Simulation summary

1. HoRu2SiC (Cmcm), (112) surface, ending in Ru over Si: DFT (r2SCAN) average surface stress (f_xx + f_yy)/2 (positive in tension) 2.0 N/m
2. Dy2O2(CN2) (P-3m1, No. 164), (10-10)-oriented surface, top layer half a plane of CN2, then DyO, from the bulk band edges: hybrid DFT (HSE06) (remark: 4f levels left out) electron affinity 1.4 eV
3. Y2GeO5 (C2/c), (001) surface, ending in Y over O: DFT (r2SCAN) surface formation energy 1.3 J/m2
4. NaAu(IO3)4 (P1), Na vacancy: hybrid DFT (HSE06) ε(0/+) − E_v 0.51 eV, E_c − ε(0/+) 3.09 eV, ε(-/0) − E_v 0.67 eV, E_c − ε(-/0) 2.92 eV
5. Cu2HfSe3 (C2/m, No. 12), Hf_i defect: hybrid DFT (HSE06) ε(3+/4+) − E_v 0.56 eV, E_c − ε(3+/4+) 0.71 eV
6. Sr4Hf3SnO12 (P-1, No. 2), N_O defect, 2i position, fractional coordinates 0.22, 0.28, 0.46: r2SCAN with HSE06 band edges FWHM at 300 K of the luminescence from electron capture by a centre of charge 0 0.68 eV
7. beta-Si3N4 (P63/m), Mg on Si's site next to a vacancy of N: hybrid DFT (HSE06) complex binding energy for (Mg_Si-Va_N)[+] from Mg_Si[0] + Va_N[+] (energy released on pairing) 3.78 eV, complex binding energy for (Mg_Si-Va_N)[-] from Mg_Si[2-] + Va_N[+] (energy released on pairing) 3.11 eV, complex binding energy for (Mg_Si-Va_N)[2-] from Mg_Si[2-] + Va_N[0] (energy released on pairing) 1.61 eV, complex binding energy for (Mg_Si-Va_N)[3-] from Mg_Si[2-] + Va_N[-] (energy released on pairing) -0.28 eV
8. trirutile-type magnesium bismuthate, Mg_Bi defect: hybrid DFT (HSE06) (remark: further charges may be stable) ε(2-/-) − E_v 0.27 eV, E_c − ε(2-/-) 0.77 eV
9. zinc-blende manganese(II) selenide (110) surface, top layer MnSe, then MnSe, from the bulk band edges: hybrid DFT (HSE06) IP 6.7 eV
10. Y2Cu(SO4)2(TeO3)2 (P-1): DFT (r2SCAN) NN S–O separation 1.46 Å, NN Te–O separation 1.89 Å, NN Cu–O separation 1.94 Å, NN Y–O separation 2.27 Å
11. 3C-SiC (F-43m), interstitial Si: r2SCAN with HSE06 band edges (remark: further charges may be stable) number of unpaired spins in charge state +4 0.00, number of unpaired spins in charge state +3 1, number of unpaired spins in charge state +2 0.00, number of unpaired spins in charge state 0 0.00
12. Mg2Cd3TeS4 (I-4m2, No. 119), In_Cd defect, 4e position (0, 0, 0.19), grown under conditions most conducive to this defect: r2SCAN+rVV10 with HSE06 band edges (remark: further charges may be stable) formation energy at the VBM for charge state +1 -0.80 eV, formation energy at the VBM for charge state -1 2.62 eV
13. MgHg3Te4 (P-43m, No. 215), Li_Mg defect, at the chemical potential limit most favorable to the defect: r2SCAN+rVV10 with HSE06 band edges formation energy at the VBM for charge state +1 0.96 eV, formation energy at the VBM for charge state 0 0.70 eV, formation energy at the VBM for charge state -1 0.73 eV
14. In3AlN4 (Cm), N vacancy, site 2a at 0.43 0 0.1, in equilibrium with the phases into which the crystal would decompose: r2SCAN with HSE06 band edges (remark: further charges may be stable) formation energy at the VBM for charge state +1 -0.73 eV, formation energy at the VBM for charge state 0 0.67 eV
15. C (Fd-3m), Al on C's site next to Mg on C's site: hybrid DFT (HSE06) (remark: shallow levels aren't counted) most positive stable net charge 1 e, most negative thermodynamically stable charge state -1 e
16. zinc-blende GaSb (F-43m), Be on Ga's site next to a vacancy of Ga: hybrid DFT (HSE06) complex binding energy for Fermi energy at mid-gap (energy released on pairing) -0.37 eV, complex binding energy for Fermi energy at the conduction band edge (energy released on pairing) -0.73 eV